Simulation summary

| Crystal | Space group | Case | Method | Remark | Result |
|---|---|---|---|---|---|
| ruthenium monosilicide | Pm$\bar{3}$m | point defect Ti$_{\mathrm{Si}}$ | DFT (r2SCAN) | - | Ti Bader charge 1.47 e; atomic magnetic moment of titanium 0 Bohr magnetons; defect relaxation volume 3.2 Å³; nearest Ti–Ru separation 2.57 Å; nearest Ti–Si separation 2.90 Å |
| bare Ti(0001) surface | - | surface Ti atom (bonded to H and 9 Ti; 0.1 Å below the adsorbate-free surface's top heavy atom; one of 2 alike) beside the adsorbed product of the step SiH4 → SiH3* + H*, 0.84 nm⁻² coverage | r²SCAN on r²SCAN+rVV10 geometries | the product may have lower forms | net Bader charge of the titanium atom in the ground state 0.00 e; final-state Bader charge of Ti, including the core-hole charge -0.50 e |
| bare anatase TiO2(101) | - | surface Ti atom (bonded to 5 O, and to F of the adsorbate; 0.8 Å below the adsorbate-free surface's top heavy atom; one of 2 alike) beside intact adsorbed hexafluorobutadiene, coverage 0.86 per nm² | r²SCAN on r²SCAN+rVV10 geometries | at best metastable, as a reacted form is lower | net Bader charge of the titanium atom in the ground state 2.28 e |
| clean C54-TiSi$_{2}$(001) | - | surface Ti atom (bonded to H and 8 Si, and to C of the adsorbate; level with the adsorbate-free surface's top heavy atom; one of 2 alike) beside intact adsorbed Ta(NMe2)5, 0.64 nm⁻² coverage | r²SCAN on r²SCAN+rVV10 geometries | the thin slab distorts; the surface is metastable, as it has a lower form; at best metastable, as a reacted form is lower | net Bader charge of the titanium atom in the ground state 1.24 e; final-state Bader charge of Ti, including the core-hole charge 0.84 e |
| TiN(100) (clean surface) | - | surface Ti atom (bonded to H and 5 N; 0.1 Å below the adsorbate-free surface's top heavy atom) beside reacted SiH3Cl (split into SiH3 (on N and Ti) and Cl (on Ti)), 0.86 nm⁻² coverage | r²SCAN on r²SCAN+rVV10 geometries | other products may be lower | net Bader charge of the titanium atom in the ground state 1.79 e; final-state Bader charge of Ti, including the core-hole charge 1.42 e |
| single Ti atom on suspended pristine single-layer 1H-WSe$_{2}$, 2% biaxial tension applied | - | at its landing site | r²SCAN+rVV10 | - | q$_{Bader}$(Ti) 0.97 e; Hirshfeld moment on Ti 2.40 Bohr magnetons; total magnetic moment 4 Bohr magnetons; closest Ti–Se distance 2.51 Å; closest Ti–W distance 3.16 Å |
| 4H-carborundum | - | (Ti$_{\mathrm{Si}}$ + Sc$_{\mathrm{Si}}$) complex, 4H polytype, charge -1, on the Si site with 4 C at 1.88 to 1.89 Å, atom: Ti with 4 C at 1.92 to 2.03 Å, part of the defect | DFT (r2SCAN) | - | net Bader charge on Ti in the ground state 1.74 e |
| bare W(110) surface | - | Ti atom (in I3Ti; bonded to 3 I, and to 4 W of the surface) of reacted TiI4 (split into I3Ti (on W) and I (on W)), 0.88 nm⁻² coverage | r²SCAN on r²SCAN+rVV10 geometries | other products may be lower | net Bader charge of the titanium atom in the ground state 1.17 e; final-state Bader charge of Ti, including the core-hole charge 0.80 e; adsorbate's uptake of Bader electrons in response to core ionisation (overstates the charge transfer) 1.29 |
| extra titanium atom in porous organosilicate glass (SiCOH) with a 2:3 methyl-to-Si ratio | - | in charge state +1, mean value across supercells | DFT (r2SCAN) | the glass is a bond-switching model; an electronic state is unsure | Bader atomic charge of Ti at the TS of the hop 1.10 e; total spin magnetic moment at the top of the migration barrier 2.3 Bohr magnetons; NN distance of Ti (migration transition state, TS) 1.98 Å; glass strain energy at the top of the migration barrier 1.32 eV |
| interstitial Ti in amorphous Al$_{3}$O$_{3}$N | - | q = +4, average of the lowest-energy sites of the cells | DFT (r2SCAN) | a learned potential made the glass | q$_{Bader}$(Ti) 2.22 e; total magnetic moment 0.0 Bohr magnetons |
| bixbyite In2O3 | Ia-3 | Mg on In's site next to Ti on In's site, charge 0, on the In site with 6 O at 2.18 Å and the In site with 6 O at 2.13 to 2.23 Å, atom: Ti with 6 O at 1.90 to 2.16 Å, part of the defect | DFT (r2SCAN) | - | net Bader charge on Ti in the ground state 2.30 e |